Simulation summary

ωB97X-D3(BJ) gives gaseous YCl3(OH2)⁺ (doublet, cation of: aquatrichloroyttrium) a widest Cl–Y–O angle of 120 °.